Crystal, Symmetry, Case, Method, Result
Ag5Mg6Sn, C2/m, "neutral Mg vacancy (14-fold site), simulation box of 24 atoms", r2SCAN+rVV10, density of states within about 0.4 eV of the Fermi level 0.291 states/eV per atom
Ti3Sn, Cmcm, -, HSE, density of states within about 0.4 eV of the Fermi level 0.703 states/eV per atom
CoNi7, Fm-3m, -, LDA, density of states within about 0.4 eV of the Fermi level 1.424 states/eV per atom; spin polarisation near the Fermi level -64.88 %; largest spin moment on one atom 1.658 μB
MoPd6Ti, Pmm2, "neutral Pd vacancy (site 3 of 4), simulation box of 32 atoms", rMS-RPBEl, density of states within about 0.4 eV of the Fermi level 0.663 states/eV per atom